First-principles data

an extra O atom in amorphous Mo36Si18N46, mean over cells, without zero-point energy | r²SCAN (remark: not checked against measurements; the glass itself settled at a saddle, which makes this unsure; for H in metallic glasses such barriers are mostly above the measured ones; a learned potential made the glass) | Ea per atom for permeation from triplet O2(g) -0.44 eV
excess nitrogen atom in a-Ta50Si20N30, averaged over cells, excluding ZPE | r²SCAN (remark: not checked against measurements; exchange with the host's own atoms wasn't searched, and may be easier; for H in metallic glasses such barriers are mostly above the measured ones; a learned potential made the glass) | permeation activation energy EP per atom with respect to N2 gas 0.81 eV
excess oxygen atom in a-W2N, single supercell, highest TS on the easiest percolation path, d(W) = 1.96, 2.03, 2.05 Å, w/o ZPE | r²SCAN (remark: not checked against measurements; a cell of the glass isn't fully settled; the settled glass's own saddles weren't calculated, which makes the barrier unsure; one hop may have a higher saddle; for H in metallic glasses such barriers are mostly above the measured ones; a learned potential made the glass) | Ea per atom for permeation from triplet O2(g) -0.92 eV
excess nitrogen atom in a-Ru37Ta37N26, in one cell, at the highest saddle of the easiest endless path, with nearby atoms Ta 2.00, Ru 2.08, Ru 2.08, Ta 2.32, Ta 2.35 Å away, without zero-point energy | RPBE on rescaled r²SCAN geometries (remark: not checked against measurements; exchange with the host's own atoms wasn't searched, and may be easier; for H in metallic glasses such barriers are mostly above the measured ones; a learned potential made the glass) | permeation activation energy EP per atom with respect to N2 gas 1.34 eV | diffusion activation energy ED 2.11 eV
excess oxygen atom in a-NbN, in one cell, at the highest saddle of the easiest endless path, with nearby atoms Nb 2.09, Nb 2.13, Nb 2.21, Nb 2.29, Nb 2.36 Å away, without zero-point energy | r²SCAN (remark: not checked against measurements; a cell of the glass isn't fully settled; the settled glass's own saddles weren't calculated, which makes the barrier unsure; for H in metallic glasses such barriers are mostly above the measured ones; a learned potential made the glass) | Ea per atom for permeation from triplet O2(g) -1.41 eV | diffusion activation energy ED 2.91 eV
excess carbon atom in a-Ti42C17N41, single cell, highest saddle of the easiest percolating path, neighbours C 1.36, Ti 2.00, Ti 2.01, Ti 2.22 Å, no ZPE | RPBE on rescaled r²SCAN geometries (remark: not checked against measurements; the glass itself settled at a saddle, which makes this unsure; an unconverged hop may be higher; exchange with the host's own atoms wasn't searched, and may be easier; for H in metallic glasses such barriers are mostly above the measured ones; a learned potential made the glass) | apparent activation energy of permeation per atom, diamond reference 3.18 eV
excess fluorine atom in a-Cu50Ta50, in one cell, at the highest saddle of the easiest endless path, with nearby atoms Cu 2.05, Ta 2.06, Cu 2.38 Å away, without zero-point energy | PBEsol on rescaled r²SCAN geometries (remark: not checked against measurements; for H in metallic glasses such barriers are mostly above the measured ones; a learned potential made the glass) | permeation activation energy EP per atom with respect to F2 gas -0.81 eV | diffusion activation energy ED 1.22 eV
excess nitrogen atom in a-TaC, one cell, highest-energy saddle of the lowest-barrier percolating path, nearby atoms: C 1.35 Å, Ta 2.01 Å, Ta 2.06 Å, ZPE omitted | PBEsol on rescaled r²SCAN geometries (remark: not checked against measurements; a cell of the glass isn't fully settled; the settled glass's own saddles weren't calculated, which makes the barrier unsure; an unconverged hop may be higher; for H in metallic glasses such barriers are mostly above the measured ones; a learned potential made the glass) | permeation activation energy EP per atom with respect to N2 gas 1.54 eV | diffusion activation energy ED 3.20 eV
excess nitrogen atom in a-Ti35Al15N50, single cell, highest saddle of the easiest percolating path, neighbours Al 1.87, Ti 1.91, Ti 1.91, Ti 2.19 Å, no ZPE | PBEsol on rescaled r²SCAN geometries (remark: not checked against measurements; exchange with the host's own atoms wasn't searched, and may be easier; for H in metallic glasses such barriers are mostly above the measured ones; a learned potential made the glass) | permeation activation energy EP per atom with respect to N2 gas 0.72 eV | diffusion activation energy ED 3.13 eV
excess hydrogen atom in a-Ta75Si25, averaged over cells, excluding ZPE | r²SCAN (remark: this method missed its lab check on diffusion barriers; for H in metallic glasses such barriers are mostly above the measured ones; a learned potential made the glass) | permeation activation energy EP per atom with respect to H2 gas 0.10 eV | diffusion activation energy ED 0.59 eV
excess boron atom in a-Ti35Si22N43, in one cell, at the highest saddle of the easiest endless path, with nearby atoms N 1.90, Si 1.96, Ti 2.03, Si 2.09, Ti 2.16, Ti 2.24 Å away, without zero-point energy | PBEsol on rescaled r²SCAN geometries (remark: not checked against measurements; for H in metallic glasses such barriers are mostly above the measured ones; a learned potential made the glass) | permeation activation energy per atom, from α-rhombohedral B 2.13 eV
excess nitrogen atom in a-W4N, single cell, bottleneck of the minimum-barrier percolating pathway, d(W) = 1.97, 1.98, 2.11, 2.12 Å, no zero-point correction | r²SCAN (remark: not checked against measurements; exchange with the host's own atoms wasn't searched, and may be easier; for H in metallic glasses such barriers are mostly above the measured ones; a learned potential made the glass) | permeation activation energy EP per atom with respect to N2 gas 0.71 eV | diffusion activation energy ED 2.28 eV
an extra H atom in amorphous TaC, in one cell, at the highest saddle of the easiest endless path, with nearby atoms C 1.44, Ta 1.86, Ta 1.88 Å away, without zero-point energy | RPBE on rescaled r²SCAN geometries (remark: not checked against measurements; for H in metallic glasses such barriers are mostly above the measured ones; a learned potential made the glass) | permeation activation energy EP per atom with respect to H2 gas 1.38 eV
an extra N atom in amorphous Ta50C25N25, in one cell, at the highest saddle of the easiest endless path, with nearby atoms Ta 2.01, C 2.06, Ta 2.09, Ta 2.13 Å away, without zero-point energy | RPBE on rescaled r²SCAN geometries (remark: not checked against measurements; exchange with the host's own atoms wasn't searched, and may be easier; for H in metallic glasses such barriers are mostly above the measured ones; a learned potential made the glass) | permeation activation energy EP per atom with respect to N2 gas 1.74 eV
excess sulfur atom in a-W2N, in one cell, at the highest saddle of the easiest endless path, with nearby atoms W 2.28, W 2.28, W 2.32, W 2.36, N 2.40, N 2.58, W 2.86 Å away, without zero-point energy | PBEsol on rescaled r²SCAN geometries (remark: not checked against measurements; an unconverged hop may be higher; for H in metallic glasses such barriers are mostly above the measured ones; a learned potential made the glass) | Ea per atom for permeation from triplet S2(g) 1.25 eV
excess hydrogen atom in a-Ru70Ta30, single cell, highest saddle of the easiest percolating path, neighbours Ru 1.74, Ta 2.07, Ta 2.15, Ta 2.49 Å, no ZPE | RPBE on rescaled r²SCAN geometries (remark: the same calculation in r2SCAN missed its lab check on diffusion barriers; for H in metallic glasses such barriers are mostly above the measured ones; a learned potential made the glass) | permeation activation energy EP per atom with respect to H2 gas 0.44 eV | diffusion activation energy ED 0.49 eV
excess bromine atom in a-Ti35Si22N43, averaged over cells, excluding ZPE | r²SCAN (remark: not checked against measurements; a saddle's energy may be too low, if the glass itself settled; leaves out a cell with no converged saddle; for H in metallic glasses such barriers are mostly above the measured ones; a learned potential made the glass) | permeation activation energy EP per atom with respect to Br2 gas 4.62 eV
excess carbon atom in a-Ti35Al15N50, one supercell, at the highest saddle point of the lowest-barrier percolating path, neighbors N 1.81, Ti 2.00, Ti 2.02, Ti 2.06, Ti 2.19, Ti 2.24 Å, no zero-point energy | PBEsol on rescaled r²SCAN geometries (remark: not checked against measurements; an unconverged hop may be higher; for H in metallic glasses such barriers are mostly above the measured ones; a learned potential made the glass) | apparent activation energy of permeation per atom, diamond reference 3.11 eV
excess carbon atom in a-Ti35Si22N43, one simulation cell, top saddle of the lowest-energy percolating diffusion path, with Si at 1.79 Å, Si at 1.94 Å and Ti at 1.94 Å, ZPE neglected | RPBE on rescaled r²SCAN geometries (remark: not checked against measurements; for H in metallic glasses such barriers are mostly above the measured ones; a learned potential made the glass) | apparent activation energy of permeation per atom, diamond reference 1.87 eV
excess boron atom in a-Ta4N5, in one cell, at the highest saddle of the easiest endless path, with nearby atoms N 1.44, N 1.46, Ta 2.36, Ta 2.39, Ta 2.41, Ta 2.62, Ta 2.77 Å away, without zero-point energy | r²SCAN (remark: not checked against measurements; the chain of hops may not join up in DFT; for H in metallic glasses such barriers are mostly above the measured ones; a learned potential made the glass) | permeation activation energy per atom, from α-rhombohedral B 2.87 eV
excess argon atom in a-Ru50Ta50, in one cell, at the highest saddle of the easiest endless path, with nearby atoms Ta 2.51, Ta 2.60, Ru 2.66, Ta 2.80, Ru 2.93, Ta 3.19 Å away, without zero-point energy | r²SCAN (remark: not checked against measurements; for H in metallic glasses such barriers are mostly above the measured ones; a learned potential made the glass) | Ea,perm per atom (Ar gas reference) 9.23 eV
excess carbon atom in a-Ta50C25N25, averaged over cells, excluding ZPE | r²SCAN (remark: not checked against measurements; one hop may have a higher saddle; exchange with the host's own atoms wasn't searched, and may be easier; for H in metallic glasses such barriers are mostly above the measured ones; a learned potential made the glass) | apparent activation energy of permeation per atom, diamond reference 2.91 eV
excess chlorine atom in a-Ta75Si25, in one cell, at the highest saddle of the easiest endless path, with nearby atoms Ta 2.31, Si 2.52, Ta 2.54, Ta 2.68, Ta 2.71 Å away, without zero-point energy | PBEsol on rescaled r²SCAN geometries (remark: not checked against measurements; for H in metallic glasses such barriers are mostly above the measured ones; a learned potential made the glass) | permeation activation energy EP per atom with respect to Cl2 gas 3.00 eV
excess fluorine atom in a-Ta50Si20N30, in one cell, at the highest saddle of the easiest endless path, with nearby atoms Ta 2.02, Si 2.27, Ta 2.36, Ta 2.50 Å away, without zero-point energy | PBEsol on rescaled r²SCAN geometries (remark: not checked against measurements; for H in metallic glasses such barriers are mostly above the measured ones; a learned potential made the glass) | permeation activation energy EP per atom with respect to F2 gas -0.66 eV